Calculated properties

MVS run on tetragonal MgAuSb in I-4m2, -2% biaxial strain in the (001) plane finished: electronic DOS in a window of about ±0.4 eV centered on the Fermi energy = 0.094 states/eV per atom
HSE run on orthorhombic Y3WO7 in C222_1, neutral antisite Y on the W sublattice (YW), supercell size: 44 atoms finished: electronic DOS in a window of about ±0.4 eV centered on the Fermi energy = 0.121 states/eV per atom
r2SCAN+D3(BJ)-ATM run on tetragonal ZrPd6Ga in P4/mmm, neutral vacant Pd site (VPd) (next to 8 Pd and 4 Zr), supercell size: 32 atoms finished: electronic DOS in a window of about ±0.4 eV centered on the Fermi energy = 0.370 states/eV per atom
HSE run on orthorhombic Mo3Ga3B in Imm2 finished: electronic DOS in a window of about ±0.4 eV centered on the Fermi energy = 0.553 states/eV per atom